| formula | system | method | remark | result |
|---|---|---|---|---|
| chlorine interstitial defect in amorphous In-Ga-Zn oxide of metal composition In:Ga:Zn = 5:1:6 | averaged over sites | HSE06 (relaxed in HSE06) | a learned potential made the glass; not checked against measurements; a lower hop is often missed; one hop doesn't show how mobile it is | lowest single-hop migration barrier of Cl, charge -1 1.57 eV |
| interstitial O in amorphous InGaZnO4 | mean over sites | HSE06 | a learned potential made the glass; not checked against measurements; it may sooner change its charge at some sites; a lower hop is often missed | lowest single-hop barrier (charge -2, the spare oxide ion moves on) 0.94 eV |
| molecular N2 at an interstitial site in a-In-Ga-O (In:Ga atomic ratio 3:1) | void-adjacent site average | HISS | a learned potential made the glass; not checked against measurements; a lower hop is often missed; one hop doesn't show how mobile it is | lowest single-hop migration barrier of N2 in charge state 0 1.85 eV |
| Cl on O's site in amorphous In-Ga oxide (In:Ga = 2:1) | mean over sites | r2SCAN | a learned potential made the glass; not checked against measurements; a lower hop is often missed; one hop doesn't show how mobile it is | lowest single-hop migration barrier of Cl, charge +1 1.62 eV |
| hydrogen interstitial (H_i) in amorphous Sn-Zn oxide with Sn:Zn = 1:1 | averaged over sites | HSE06 | a learned potential made the glass; not checked against measurements; in r2SCAN it would probably ionise first at some sites | lowest barrier for a single H hop between metal atoms, charge state -1 0.96 eV |
| oxygen interstitial defect in amorphous In-Ga-Zn oxide of metal composition In:Ga:Zn = 1:2:1 | averaged over sites | DD-PBE0 | a learned potential made the glass; not checked against measurements; it may sooner change its charge at some sites; a lower hop is often missed | lowest single-hop barrier (charge -2, the spare oxide ion moves on) 0.93 eV |
| molecular N2 at an interstitial site in a-In-Ga-O (In:Ga atomic ratio 1:1) | void-adjacent site average | DD-PBE0 | a learned potential made the glass; not checked against measurements; a lower hop is often missed; one hop doesn't show how mobile it is | lowest single-hop migration barrier of N2 in charge state 0 2.08 eV |